| Formula | Space group | System | Functional | Remark | Magnetic moment [μB per atom] |
|---|---|---|---|---|---|
| Pd2Ni5 (100) surface | No. 12 | 12.5 Å film | revPBE | - | 0.58 |
| CoFe | P21/m | (010) surface, 9.9 Å film | DFT (PBEsol) | - | 2.22 |
| GdAlO3 | R-3c | - | HSEsol | - | 1.40 |
| Ru2CoSn (110) surface | No. 225 | 4.3 Å film | DFT (PBEsol) | - | 0.61 |
| AgPdMn2As2 (001) surface | No. 115 | 13.0 Å film | DFT (PBEsol) | not the ground state | 1.45 |
| FeI2 | No. 164 | two-dimensional crystal, 1 layer | r2SCAN+rVV10 | not the ground state | 1.33 |
| Pt2Ni | - | (0001) thin film, about 13 Å thick ({111} on the underlying cubic axes), with Ir for the outermost Pt | DFT-LDA | doubtful | 0.40 |
| β-Mn2V2O7 (110) surface | No. 12 | 15.3 Å film | PBE+U | - | 0.91 |
| L10 CuNi | No. 123 | - | DFT (r2SCAN) | doubtful | 0.18 |
| CoPt2NiSi2 (11-20) surface | No. 160 | 7.7 Å film | DFT (PBEsol) | - | 0.07 |
| EuZn3 | Fm-3m | (110) surface, 7.0 Å film | PW91 | - | 1.79 |
| Fe2VSe4 | No. 12 | - | rev-vdW-DF2 | - | 0.88 |